formula & symmetry & system & functional & result \\
\hline
PtZn$_{2}$ & No. 225 & - & DFT (r2SCAN) & density of states within about 0.4 eV of the Fermi level 0.296 states/eV per atom \\
CdIn$_{2}$ & No. 12 & (001) facet, slab thickness = 22.8 Å & PBE+D3 & work function 4.0 eV \\
Pt$_{2}$CuAl$_{6}$ & No. 164 & (10$\bar{1}$0) facet, slab thickness = 3.6 Å & DFT (PBEsol) & density of states within about 0.2 eV of the Fermi level 0.622 states/eV per atom \\
In$_{2}$AlN$_{3}$ & No. 44 & neutral Al$_\text{In}$ center, 30-atom cell, chemical potentials of the pure elements & DFT (PBEsol) & formation energy -2.7 eV \\